Computed values

## HfPtRuSi2 (100) [I-4m2], 7.9 Å thin film
DFT-PBEsol results
calculated band gap: 0.00 eV